Simulation summary

Compound  Case  Method  Result
transition state of the gas-phase protolysis MoHCp(CO)3 + N2H4 → Mo(NH2NH)Cp(CO)3 + H2  on the singlet potential energy surface  ωB97X-D3(BJ)  d(H–H) of the forming bond 0.93 angstrom; Mayer bond order of the nascent H–H bond 0.52
SiH₂I₂···(CH₃)₂NNH₂ precursor complex on the gas-phase protolysis pathway to SiHI₂NHN(CH₃)₂ + H₂  in the singlet electronic state  ωB97X-D3(BJ)  interatomic distance for the H-H bond made in the reaction 2.11 angstrom; H–H Mayer bond order (bond formed in the reaction) 0.00
transition state of the gas-phase protolysis WHCp2(OH) + H2O → WCp2(OH)2 + H2  on the singlet potential energy surface  ωB97X-D3(BJ)  d(H–H) of the forming bond 0.89 angstrom; Mayer bond order of the nascent H–H bond 0.50